With r²SCAN, we obtain for a neutral Zn monovacancy (V_{Zn}) (site 2 of 2) in Pt12AgZn3 (space group P4/mmm, no. 123) (calculated in a cell of 32 atoms) a mean outward NN displacement Δr around the defect of -0.028 Å and a maximum atomic displacement in the host lattice of 0.048 Å.

With r²SCAN, we obtain for a neutral N monovacancy (V_{N}) in Zr8ZnN4 (space group P-1, no. 2) (calculated in a cell of 26 atoms) a mean outward NN displacement Δr around the defect of 0.067 Å and a maximum atomic displacement in the host lattice of 0.108 Å.